HSE06@PBE run on (100) monoclinic Te5Se surface (P2), t_film = 5.8 Å finished: electron affinity (EA) = 4.64 eV